Simulation summary

α-GaPO4 (space group P3121) / DFT (LDA) (remark: doubtful: it includes the strain energy of another functional's geometry) / ΔEf -2.3 eV atom⁻¹ [experiment: formation enthalpy = -1413 kJ/mol (trigonal)]
AlGa2In3N6 (space group Cm, monoclinic) / DFT-PBE / mh* (harmonic average over directions) 0.226 m0
δ-TiN, P = 9 GPa / DFT-PBE / density of states at the Fermi energy 0.413 states/eV per atom / mean carrier speed at the Fermi energy 7.248 10⁵ m/s
GaInS2 (space group P6_3mc, hexagonal), +3% biaxial strain parallel to (0001) / r²SCAN+D3(BJ) / unit cell dimension a 3.823 Å / length of lattice vector c 15.70 Å / mass density 4.155 g cm⁻³ / mean nearest-neighbor separation 2.458 Å / distance from sulfur to the closest atom in its first coordination shell 2.406 Å / longest center-to-vertex distance in the S coordination polyhedron 2.509 Å
ZrCl4 (space group P2/c, monoclinic), +0.75% [010]/[001] shear strain / PBE+D3(BJ) (remark: doubtful) / electron effective mass 3.12 m0
MgGePBi (space group R3m), -1.6% uniaxial strain along [1-100] / DFT-PBE / unit cell dimension a 3.573 Å / mass density 5.378 g cm⁻³ / mean nearest-neighbor separation 2.604 Å / distance from magnesium to the closest atom in its first coordination shell 2.535 Å / longest center-to-vertex distance in the Mg coordination polyhedron 2.535 Å
Cr2OTeI2 (space group Pmm2, orthorhombic) / r²SCAN+rVV10 / total magnetic moment per atom 1.0 μ_B/atom
SnSiO4 (space group Cmmm, orthorhombic), +1.6% (100) biaxial strain, out-of-plane dimension fixed / DFT-PBE (remark: without LO-TO splitting) / highest-frequency Γ mode without LO–TO splitting 764 cm-1
HgCdTe2 (space group Cm, monoclinic), Cm-ordered, unlike-pair fraction 39% / DFT (r2SCAN) / unit cell dimension a 15.40 Å / unit cell dimension b 4.647 Å / length of lattice vector c 13.12 Å / mass density 6.669 g cm⁻³ / mean nearest-neighbor separation 2.840 Å / β angle of the conventional unit cell 115.2 deg
LiInSe2 (space group I4/mcm) / CHGNet 0.3.0 (machine-learned potential) / volume 24 Å^3/atom
Zn2SSe (space group R3m, rhombohedral) / PBE+D3 / calculated band gap 1.6 eV
Ga3AlSbP3 (space group R3m, rhombohedral) / DFT-PBEsol / ΔEf -0.3 eV atom⁻¹